First-principles data

V2In [I4/mmm], +3% uniaxial deformation along [001]
functional: r2SCAN meta-GGA
bulk resistivity × MFP, basal plane: 8.996 10⁻¹⁶ Ω m²
ρλ along the c-axis: 54.76 10⁻¹⁶ Ω m²
E(ε) − E(0): 6.747 meV/atom
σ_uniaxial (tensile > 0): 4.543 GPa

V6RuCo [Pm-3]
functional: DFT (PBEsol)
K0: 235 GPa

MgCN2 (magnesium cyanamide) [R-3m], ε_biax = +2% in the (11-20) plane, all other strains zero
functional: optB86b-vdW
E(ε) − E(0): 8.241 meV/atom
average of the two in-plane principal stresses (tension taken as positive): 6.017 GPa

LaAg4Zn [Cmmm]
functional: r2SCAN meta-GGA
lowest zone-center optical phonon frequency (negative if imaginary): 12.89 1/cm

TiPd3Au2 [Cmmm]
functional: optB86b-vdW
remark: doubtful: it includes the strain energy of another functional's geometry
formation energy per atom: -0.45 eV atom⁻¹

NbAu2 [P6/mmm]
functional: optB86b-vdW
calculated electronic band gap: 0.00 eV

ScAuGaAl4 [P4/mmm]
functional: r2SCAN meta-GGA
V/N: 17.7 Å³/atom

LaAgCdSb2 [P3m1], at 4 GPa
functional: DFT (PBEsol)
remark: without LO-TO splitting
highest phonon wavenumber at q = 0 (without LO–TO splitting): 165 1/cm

Sc3YAlN5 [I4mm]
functional: DFT (PBEsol)
V/N: 11.4 Å³/atom

chalcopyrite copper aluminum diselenide
functional: PBE0
calculated Eg (direct): 2.954 eV
measured: band gap = 2.67 eV (chalcopyrite, 298 K)

Nb4InC2S [P-6m2]
functional: r2SCAN meta-GGA
electronic DOS in a window of about ±0.2 eV centered on the Fermi energy: 0.381 states/eV per atom

Pb4SSe2Te [P4/mmm]
functional: GFN1-xTB (tight binding)
V/N: 26.4 Å³/atom

ICl3 (iodine trichloride) [P-1], at 4 GPa
functional: r2SCAN+D3(BJ)
remark: without LO-TO splitting
highest phonon wavenumber at q = 0 (without LO–TO splitting): 359 1/cm

RbCu2VS4 [Ama2], shear strain of +6.75% between the [100] and [010] directions
functional: DFT (PBEsol)
E(ε) − E(0): 1.573 meV/atom
σ_shear: 0.361 GPa

YAu [P63/mmc]
functional: DFT (PBEsol)
remark: doubtful
average vF: 4.936 10⁵ m/s

BaCaMg2In2 [P-3m1]
functional: DFT (PBEsol)
bulk resistivity × MFP, basal plane: 23.05 10⁻¹⁶ Ω m²
ρλ along the c-axis: 25.97 10⁻¹⁶ Ω m²
isotropic Poisson ratio (VRH): 0.218
polycrystalline P-wave velocity: 3.841 km/s
polycrystalline transverse sound velocity: 2.308 km/s
Debye temperature derived from elastic moduli: 244.3 K

hawleyite (cadmium sulfide), +1.5% strain along the [111] axis, no transverse cell relaxation
functional: DFT (PBEsol)
calculated Eg (direct): 0.920 eV
measured: unstrained CdS (sphalerite, F-43m): band gap = 2.42 eV (298 K)

cubic zinc peroxide, under biaxial strain of +3% in the (001) plane
functional: r2SCAN meta-GGA
V/N: 10.0 Å³/atom

SrPtTeO6 [P312], ε_biax = -4.5% in the (0001) plane, all other strains zero
functional: DFT-LDA
calculated Eg (direct): 3.126 eV

LiH (lithium hydride) [R3m], ε_biax = -4.5% in the (0001) plane, all other strains zero
functional: r2SCAN+D4
static dielectric constant ε0: 11.2
measured: unstrained LiH (Fm-3m): static permittivity = 12.9 (table mostly at 300 K)

W2TaMo3 [P2/m]
functional: MS-PBEl
remark: doubtful: it includes the strain energy of another functional's geometry
formation energy per atom: -0.07 eV atom⁻¹

LiAgZnSiSe3Te [P1]
functional: DFT (PBEsol)
Debye temperature derived from elastic moduli: 215.1 K

Ti4Cd3 [P6/mmm]
functional: DFT (PBEsol)
K0: 108 GPa

BaMgAlSn2 [I-4m2]
functional: HSE06 hybrid DFT
K0: 42 GPa